DFT results

RhIr2Te3S6 (C2/m, monoclinic)
functional: DFT-PBEsol
Rh–neighbour distance averaged over the 6 closest atoms: 2.354 Å
Ir–neighbour distance averaged over the 6 closest atoms: 2.354 Å